DFT results

## CCHCC* → CHC* + C2* on Si-terminated PtSi(011) (b < a < c)
harmonic transition-state theory on r2SCAN+rVV10//rev-vdW-DF2 results
remark: the same calculation in rev-vdW-DF2 missed its lab check on barriers
log10 of the rate constant of the forward reaction in s⁻¹ at 200 °C: -8.6
log10 of the rate constant of the forward reaction in s⁻¹ at 300 °C: -4.7
log10 of the rate constant of the forward reaction in s⁻¹ at 400 °C: -2.0
log10 of the reverse reaction rate per site in s⁻¹ at unit coverages and 300 °C: 5.2

## surface reaction CH3NCH2(ads) + O(ads) → CH3NCH(ads) + OH(ads) on Mo(321)
harmonic transition-state theory on RPBE//rev-vdW-DF2 results
log10(k_f/s⁻¹) at 200 °C, per site at unit coverages: -3.4
log10(k_f/s⁻¹) at 300 °C, per site at unit coverages: -0.6
log10(k_f/s⁻¹) at 400 °C, per site at unit coverages: 1.4
log10 of the reverse reaction rate per site in s⁻¹ at unit coverages and 300 °C: 1.1

## AlH(CH3)2Cl* + RuCl(CO)3* → Al(CH3)2Cl* + RuHCl(CO)3* step on the (100) surface of RuAl with Al termination
harmonic transition-state theory on RPBE//rev-vdW-DF2 results
remark: no saddle, as the path falls straight to the products
log10(k_f/s⁻¹) at 200 °C, per site at unit coverages: 0.8
log10(k_f/s⁻¹) at 300 °C, per site at unit coverages: 3.0
log10(k_f/s⁻¹) at 400 °C, per site at unit coverages: 4.5
log10 of the reverse reaction rate per site in s⁻¹ at unit coverages and 300 °C: 3.0

## reaction cyclo[CCHCH2CHCHCHCHCH]* → CHCHCHCHCHCH2CHC* on Al-terminated θ-CuAl2(001)
harmonic transition-state theory on optB88-vdW//rev-vdW-DF2 results
remark: the same calculation in rev-vdW-DF2 missed its lab check on barriers
log10 of the rate constant of the forward reaction in s⁻¹ at 200 °C: 1.5
log10 of the rate constant of the forward reaction in s⁻¹ at 300 °C: 3.6
log10 of the rate constant of the forward reaction in s⁻¹ at 400 °C: 5.1
log10 of the reverse rate coefficient in s⁻¹ at 300 °C: -0.5

## surface reaction IrCl2(ads) + H(ads) → IrCl(ads) + HCl(ads) on Si-terminated IrSi(011) (lattice parameters b < a < c)
harmonic transition-state theory on RPBE//rev-vdW-DF2 results
log10(k_f/s⁻¹) at 200 °C, per site at unit coverages: 6.0
log10(k_f/s⁻¹) at 300 °C, per site at unit coverages: 7.3
log10(k_f/s⁻¹) at 400 °C, per site at unit coverages: 8.2
log10 of the reverse reaction rate per site in s⁻¹ at unit coverages and 300 °C: 12.0

## step with initial state cyclo[C(CH2CH3)(O)CHCHCHCH]* and final state CH3CH2C(O)CHCHCHCH* on Ru (0001)
harmonic transition-state theory on r2SCAN+rVV10//rev-vdW-DF2 results
remark: the same calculation in rev-vdW-DF2 missed its lab check on barriers
log10 of the rate constant of the forward reaction in s⁻¹ at 200 °C: 7.4
log10 of the rate constant of the forward reaction in s⁻¹ at 300 °C: 8.4
log10 of the rate constant of the forward reaction in s⁻¹ at 400 °C: 9.1
log10 of the reverse rate coefficient in s⁻¹ at 300 °C: 0.4

## surface reaction CH2CO(ads) + O(ads) → CHCO(ads) + OH(ads) on Co(0001)
harmonic transition-state theory on rev-vdW-DF2 results
remark: this method missed its lab check on barriers
log10(k_f/s⁻¹) at 200 °C, per site at unit coverages: 3.5
log10(k_f/s⁻¹) at 300 °C, per site at unit coverages: 5.3
log10(k_f/s⁻¹) at 400 °C, per site at unit coverages: 6.5
log10 of the reverse reaction rate per site in s⁻¹ at unit coverages and 300 °C: 2.9

## Al(CH2CHCH2)(N(CH3)2)(a) → Al(CH2CHCH2)(a) + N(CH3)2(a) on mixed Al/Ir-terminated IrAl (110)
harmonic transition-state theory on RPBE//rev-vdW-DF2 results
log10 of the rate constant of the forward reaction in s⁻¹ at 200 °C: 3.6
log10 of the rate constant of the forward reaction in s⁻¹ at 300 °C: 5.3
log10 of the rate constant of the forward reaction in s⁻¹ at 400 °C: 6.5
log10 of the reverse reaction rate per site in s⁻¹ at unit coverages and 300 °C: 13.1

## reaction Rh(EtCp)(chd)* + O* → Rh(cyclo[C(CHCH3)CHCHCHCH])(chd)* + OH* on Rh(111), chd: 1,3-cyclohexadiene
harmonic transition-state theory on optB88-vdW//rev-vdW-DF2 results
remark: the same calculation in rev-vdW-DF2 missed its lab check on barriers
log10(k_f/s⁻¹) at 200 °C, per site at unit coverages: 2.8
log10(k_f/s⁻¹) at 300 °C, per site at unit coverages: 4.6
log10(k_f/s⁻¹) at 400 °C, per site at unit coverages: 5.9
log10 of the reverse reaction rate per site in s⁻¹ at unit coverages and 300 °C: -10.4

## the reaction NbCl4* → NbCl3* + Cl* on Si-terminated NbSi2(10-12)
harmonic transition-state theory on r2SCAN+rVV10//rev-vdW-DF2 results
remark: the same calculation in rev-vdW-DF2 missed its lab check on barriers; the saddle is mainly another motion than the bond's breaking
log10 of the rate constant of the forward reaction in s⁻¹ at 200 °C: 11.0
log10 of the rate constant of the forward reaction in s⁻¹ at 300 °C: 11.3
log10 of the rate constant of the forward reaction in s⁻¹ at 400 °C: 11.6

## bond cleavage in MoOCl4* yielding MoOCl3* and Cl* on the Mo/N-terminated (001) facet of β-phase Mo2N
harmonic transition-state theory on optB88-vdW//rev-vdW-DF2 results
remark: the same calculation in rev-vdW-DF2 missed its lab check on barriers; it probably has a faster way to split
log10 of the rate constant of the forward reaction in s⁻¹ at 200 °C: 11.8
log10 of the rate constant of the forward reaction in s⁻¹ at 300 °C: 12.0
log10 of the rate constant of the forward reaction in s⁻¹ at 400 °C: 12.1
log10 of the reverse reaction rate per site in s⁻¹ at unit coverages and 300 °C: 3.3
log10 of the fraction of gas-phase collisions with the surface that lead to reaction at 300 °C: 0.0

## formation of Ta(HBr)(NH2)Br* from Ta(NH3)Br2* on the N-terminated (10-11) facet of ε-phase TaN
harmonic transition-state theory on rev-vdW-DF2 results
remark: this method missed its lab check on barriers; a lower path, on which other bonds change too, may exist; the barrier may be too low, as DFT didn't follow the whole path
log10 of the rate constant of the forward reaction in s⁻¹ at 200 °C: -8.6
log10 of the rate constant of the forward reaction in s⁻¹ at 300 °C: -4.9
log10 of the rate constant of the forward reaction in s⁻¹ at 400 °C: -2.4
log10 of the reverse rate coefficient in s⁻¹ at 300 °C: 5.9

## formation of cyclo[CCHCHCCHCH]* and H* from cyclo[CCHCHCHCHCH]* on the W(110) facet
harmonic transition-state theory on RPBE//rev-vdW-DF2 results
log10 of the rate constant of the forward reaction in s⁻¹ at 200 °C: 3.8
log10 of the rate constant of the forward reaction in s⁻¹ at 300 °C: 5.4
log10 of the rate constant of the forward reaction in s⁻¹ at 400 °C: 6.5
log10 of the reverse reaction rate per site in s⁻¹ at unit coverages and 300 °C: 4.0

## MoSi2(10-11) surface reaction SiH2* → SiH* + H* (hexagonal crystal structure, Si-terminated slab)
harmonic transition-state theory on r2SCAN+rVV10//rev-vdW-DF2 results
remark: the same calculation in rev-vdW-DF2 missed its lab check on barriers; no saddle was found on the path
log10 of the rate constant of the forward reaction in s⁻¹ at 200 °C: 12.9
log10 of the rate constant of the forward reaction in s⁻¹ at 300 °C: 13.0
log10 of the rate constant of the forward reaction in s⁻¹ at 400 °C: 13.1
log10 of the reverse reaction rate per site in s⁻¹ at unit coverages and 300 °C: 7.9

## CH3CCH* → CH3C* + CH* on Al/Rh-terminated RhAl(110)
harmonic transition-state theory on rev-vdW-DF2 results
remark: this method missed its lab check on barriers
log10 of the rate constant of the forward reaction in s⁻¹ at 200 °C: -7.1
log10 of the rate constant of the forward reaction in s⁻¹ at 300 °C: -3.6
log10 of the rate constant of the forward reaction in s⁻¹ at 400 °C: -1.1
log10 of the reverse reaction rate per site in s⁻¹ at unit coverages and 300 °C: 7.3
log10 of the fraction of gas-phase collisions with the surface that lead to reaction at 300 °C: -1.2

## the reaction cyclo[CCCH2CH2CCHCH2CH2]* + O* → cyclo[CCCH2CH2CCCH2CH2]* + OH* on Ir(211)
harmonic transition-state theory on rev-vdW-DF2 results
remark: this method missed its lab check on barriers; a much lower path may exist
log10(k_f/s⁻¹) at 200 °C, per site at unit coverages: -8.4
log10(k_f/s⁻¹) at 300 °C, per site at unit coverages: -4.6
log10(k_f/s⁻¹) at 400 °C, per site at unit coverages: -2.0
log10 of the reverse reaction rate per site in s⁻¹ at unit coverages and 300 °C: -2.1